DFT results

PET-OMat-S (machine-learned potential) predicts that GaAlBP3 (C2221) (+1.5% shear strain between [010] and [001]) has an E$_{strained}$ − E$_{unstrained}$ of 0.982 meV atom⁻¹ and a shear stress of 1.198 GPa.
PW91 gives Ba2ZrPbO6 (P4/mmm) a calculated E$_g$ (direct) of 1.545 eV.
revPBE predicts that GeTi3O8 (Pmmm) has a hole conductivity effective mass (directional harmonic mean) of 2.060 m₀.
rSCAN gives Hf$_3$Pt (P6$_3$/mmc, no. 194) (at 5 GPa) a mean atomic volume of 18.9 Å3/atom.
PBEsol gives Pt$_3$RhAl$_4$ (R3, no. 146) a mean atomic volume of 14.2 Å3/atom.
PBE+D3(BJ) gives PtNiO$_4$ (C2/m, no. 12) (-2% biaxial strain in the (100) plane) a first-shell O bond distance (max.) of 2.011 Å and a strain perpendicular to the (100) plane of 1.829 %.
Experiment gives SiC (3C, F-43m) a smallest direct gap of 6.0 eV (298 K). GW (G0W0 from PBE) predicts that 2H-silicon carbide (P6$_3$mc, no. 186) (started as wurtzite) has a calculated E$_g$ (direct) of 4.941 eV.
PBE+D3(BJ) predicts that LaNbN$_2$Br$_2$ (Pmm2, no. 25) has a mean atomic volume of 22.6 Å3/atom.
LDA predicts that Bi$_2$ScAlO$_6$ (P-6m2, no. 187) has an electron band mass of 0.29 m₀.
PBE predicts that TaNbO$_5$ (Pm, no. 6) (+0.75% uniaxial strain along [001]) (remark: doubtful: the cell's symmetry or starting geometry may have kept it from a lower structure) has an average transverse strain of -0.300 %.
PBE gives MgCr$_2$Se$_4$ (Fd-3m, no. 227) (at 5 GPa) a calculated energy gap of 0.85 eV.
LDA predicts that Pb3SSe2 (C2/m) (+1.2% biaxial strain in the (001) plane) has a calculated energy gap of 0.00 eV.
PBE+SOC predicts that SnPbGe$_2$ (P3m1, no. 156) has an electronic DOS in a window of about ±0.2 eV centered on the Fermi energy of 0.117 states/eV per atom.
MACE-MPA-0 (machine-learned potential) predicts that Ca2HfZrO6 (P4/mmm) has a frequency of the lowest Γ-point optical mode (negative values denote imaginary frequencies) of -221.7 cm^-1.
PW91+SOC gives NaCl-type rubidium bromide a hole conductivity effective mass (directional harmonic mean) of 1.387 m₀.
rev-vdW-DF2 gives SnGeSeTe (Pmn2$_1$, no. 31) (+1.5% uniaxial strain along [100]) (remark: doubtful) an electron band mass of 0.22 m₀.